| compound | symmetry | theory | result |
|---|---|---|---|
| Sr2Mg17 intermetallic | P6_3/mmc, no. 194 | DFT (r2SCAN) | imaginary part of the interband dielectric function at 0.5 eV 111; imaginary part of the interband dielectric function at 0.75 eV 53; imaginary part of the interband dielectric function at 1 eV 44; imaginary part of the interband dielectric function at 1.25 eV 50; imaginary part of the interband dielectric function at 1.5 eV 35; imaginary part of the interband dielectric function at 2 eV 14 |
| Mg2Au4ZnIn intermetallic | R-3m, no. 166 | DFT (r2SCAN) | main component V_zz of the EFG tensor at Mg 0.29 ×10²¹ V/m²; EFG asymmetry parameter η at the Mg site 0.00; magnitude of the Mg quadrupole coupling constant 1.42 MHz; highest-frequency Mg NQR line 0.425 MHz; main component V_zz of the EFG tensor at Zn -1.06 ×10²¹ V/m²; EFG asymmetry parameter η at the Zn site 0.00 |
| RbLa(NH2)4 | C2/c, no. 15 | DFT (r2SCAN) | conduction-band effective mass along b 0.49 m_e; effective electron mass at 16° to the a direction 0.51 m_e; conduction-band effective mass at 16° from the normal to the (001) plane 0.54 m_e |
| lanthanum gallium silicide (La2Ga2Si) | Cmcm, no. 63 | DFT (r2SCAN) | cell volume per atom 25 Å3/atom |
| Ni5SbAs | P4/mmm, no. 123 | DFT (r2SCAN) | imaginary part of the interband dielectric function at 3 eV 11; imaginary part of the interband dielectric function at 5 eV 7.4 |
| V2Co3Ru intermetallic | Cmmm, no. 65 | DFT (r2SCAN) | max. atomic-sphere spin moment m_s 1.38 Bohr magnetons |
| BiSc2SbO8 | Cmmm, no. 65 | DFT (r2SCAN) | cell volume per atom 12 Å3/atom |
| MnNi6Zn2 intermetallic | Fmmm, no. 69 | DFT (r2SCAN) | local magnetic moment on Mn 3.61 Bohr magnetons; local magnetic moment on Zn -0.03 Bohr magnetons |
| potassium calcium vanadium oxide (K3CaV2O8) | C2/m, no. 12 | DFT (r2SCAN) | electron DOS effective mass 9.8 m_e; effective DOS N_c (T = 300 K) 7.7e+20 per cm³; energy distance to the next-lowest conduction band with the same spin orientation 2.66 eV; hole effective mass 5.2 m_e; density of states effective mass of holes 7.9 m_e; 300 K effective density of valence-band states N_V 5.5e+20 per cm³ |
| thallium copper zirconium chloride (TlCu2ZrCl8) | P-1, no. 2 | r²SCAN+rVV10 shifted to the HSE06 gap | index of refraction at 34° to the b-axis for a wavelength of 589 nm 1.78; refractive index n for 589 nm light polarised at 49° to the c axis 1.92; refractive index n at 16° from [100] (λ = 589 nm) 2.04 |
| CaGeS2 | P2_1/m, no. 11 | r²SCAN+rVV10 shifted to the HSE06 gap | computed excess of the optical onset over the energy gap 0.01 eV; direct absorption edge (α = 10 μm⁻¹) 1.60 eV; linear absorption coefficient (direct transitions, 589 nm) 9.1 per μm; maximum theoretical PV efficiency for a 0.5-micrometer-thick absorber (direct absorption only) 31.6 % |
| Co3Ir intermetallic | P6_3/mmc, no. 194 | DFT (r2SCAN) | net spin moment 1.6 μB/atom |
| La6AsTe3S2 | C2/m, no. 12 | r²SCAN+rVV10 | modulus of rigidity (G) 36.8 GPa; Young's modulus (Y) 93.7 GPa; Poisson ratio (ν) 0.27; mass density 6.24 g/cc; bulk modulus B 68.6 GPa; A_U 2.0 |
| C15H12BrNO | P2_1, no. 4 | r²SCAN+rVV10 | E_form -0.1 eV per atom |
| Pt2CuAl intermetallic | P4/mmm, no. 123 | DFT (r2SCAN) | main component V_zz of the EFG tensor at Cu -2.75 ×10²¹ V/m²; EFG asymmetry parameter η at the Cu site 0.00; magnitude of the Cu quadrupole coupling constant 14.6 MHz; highest-frequency Cu NQR line 7.31 MHz; main component V_zz of the EFG tensor at Al -0.37 ×10²¹ V/m²; EFG asymmetry parameter η at the Al site 0.00 |
| alpha-BaSn(PO4)2 | - | DFT (r2SCAN) | conduction-band effective mass along b 0.50 m_e; effective electron mass at 31° to the a direction 0.78 m_e; conduction-band effective mass at 31° from the normal to the (001) plane 0.86 m_e |
| KSbO3 | Fd-3m, no. 227 | DFT (r2SCAN) | average QTAIM charge of K 0.85 e; average QTAIM charge of Sb 3.11 e; average QTAIM charge of O -1.32 e |
| PdAg | P-6m2 | DFT (r2SCAN) | modulus of rigidity (G) 45.7 GPa; Young's modulus (Y) 124 GPa; Poisson ratio (ν) 0.35; mass density 11.1 g/cc; bulk modulus B 142 GPa; A_U 0.36 |
| lanthanum scandium selenide (LaScSe3) | Pnma, no. 62 | r²SCAN with spin–orbit coupling | valence-band spin splitting 0.00 meV; valence-band spin-splitting constant 0.00 eV Å; conduction band spin-splitting energy 0.00 meV; spin-splitting coefficient α for conduction electrons 0.00 eV Å |
| LaMg4Ni2 | Cmmm | DFT (r2SCAN) | ε′(633 nm) -12; imaginary dielectric function ε_2(633 nm) 19 |
| SrRhGeN | P4/nmm, no. 129 | DFT (r2SCAN) | average QTAIM charge of Sr 1.51 e; average QTAIM charge of Rh -0.56 e; average QTAIM charge of Ge 0.76 e; average QTAIM charge of N -1.71 e |
| Ti2CrIn intermetallic | P4/mmm, no. 123 | DFT (r2SCAN) | E_form -0.1 eV per atom |
| Sb4Te2Se | R-3m, no. 166 | r²SCAN+rVV10 | main component V_zz of the EFG tensor at Se 2.44 ×10²¹ V/m²; EFG asymmetry parameter η at the Se site 0.00 |
| Fe2Rh3Ir3 intermetallic | Pmmm, no. 47 | DFT (r2SCAN) | worst-axis ρ_0λ 13.2 ×10⁻¹⁶ Ω m² |